Calculated properties

r²SCAN run on Nb2AlSb3 in P-4m2, neutral He interstitial, 24-atom cell finished: largest shift of a host atom = 0.147 Å
BEEF-vdW run on NbRu2Al in Fm-3m finished: density of states within about 0.4 eV of the Fermi level = 0.119 states/eV per atom
EAM (force field) run on WPd2Pt6 in No. 71 finished: volume = 15.2 Å³ per atom
r²SCAN run on MgPt4Zn3 in No. 139, tin dopant on a zinc site (Sn_{Zn}) (next to 4 Mg and 8 Pt), 1 of 15 replaced finished: lattice constant a = 4.066 Å, lattice constant c = 14.16 Å, mean distance from the doped site to its 12 nearest neighbours = 2.822 Å, change in volume per atom = 1.378 %
GGA-PBEsol run on In5Al3PSb7 in Pm, Sn substituting for Sb (site 4 of 7), 1 in 14 finished: theoretical gap between filled and empty levels = 0.000 eV
r²SCAN run on GeSiC in No. 109 finished: volume = 14.1 Å³ per atom
TASK run on Cs2MgSnTe4 in I-42m finished: electron effective mass = 0.72 electron masses
HSEsol run on Ca4Sn2N in No. 141, (001) surface plane, 14.3 Å thick film (remark: doubtful: it includes the strain energy of another functional's geometry) finished: surface energy = 0.64 J/m²
r²SCAN run on Sc5Rh6Ga in No. 71, (001) surface plane, 6.7 Å thick film finished: work function = 4.20 eV
r2SCAN+D3(BJ) run on AgAuCl4 in No. 15, atomically thin sheet, 2-layer-thick film finished: electron effective mass = 1.75 electron masses
vdW-DF3-opt1 run on La2PdGa10 in No. 139, (101) surface plane, 12.9 Å thick film finished: density of states within about 0.2 eV of the Fermi level = 0.349 states/eV per atom
TASK run on NaAuC2 in P4/mmm, (110) surface, 7.9 Å film finished: electron affinity = 2.93 eV
vdW-DF2 run on V2CGe in No. 160, (11-20) surface plane, 8.8 Å thick film finished: work function = 4.47 eV
r²SCAN run on Ti4CrCN4 in No. 12, neutral carbon-on-nitrogen antisite defect (C_{N}) (next to 2 Cr and 4 Ti), 30-site supercell (remark: not the ground state) finished: density of states within about 0.4 eV of the Fermi level = 0.362 states/eV per atom, spin polarisation near the Fermi level = 4.80 %, net spin moment of the cell = 5.78 μB, largest spin moment on one atom = 2.495 μB
HSE06 run on ZrCoC in No. 189, neutral carbon vacancy (V_{C}) (9-fold site), 27-atom supercell, referenced to the pure elements (remark: doubtful: it includes the strain energy of another functional's geometry) finished: formation energy = 3.22 eV
WC run on Ba4Bi2S in No. 12 (remark: doubtful: the gap is so narrow that the bands may be crossed or inverted) finished: theoretical band gap = 0.14 eV
LDA run on Zn5S2SeTe2 in R3m, (11-20) surface, 4.0 Å film finished: ionization energy = 5.86 eV
WC run on Pt4Se3S in No. 2 (remark: doubtful: it includes the strain energy of another functional's geometry) finished: energy of mixing from PtS and PtSe in the P42/m structure = 2.368 meV/atom
r²SCAN run on NbV2C2 in R-3m, (11-20) surface, 9.0 Å film finished: theoretical band gap = 0.00 eV
GGA-PBEsol run on davemaoite (CaSiO3) in No. 221 finished: theoretical band gap = 3.93 eV
GGA-PBEsol run on CrZn4, (110) film, about 13 Å thick ({210} on the underlying cubic axes) finished: lattice constant a = 3.914 Å, lattice constant b = 8.416 Å, mean distance to the nearest neighbour = 2.586 Å, height between the outermost atoms = 11.35 Å
r²SCAN run on PtB in No. 139, (100) surface plane, 9.5 Å thick film finished: theoretical band gap = 0.00 eV
PET-OMat-S (machine-learned potential) run on Hf4ZrSe8Te2, neutral Se vacancy (site 8 of 8) in a sheet, 30-atom cell, from the pure elements (remark: doubtful) finished: formation energy = 2.89 eV
GGA-PBEsol run on MnPtS2O8 in No. 12 finished: volume = 12.5 Å³ per atom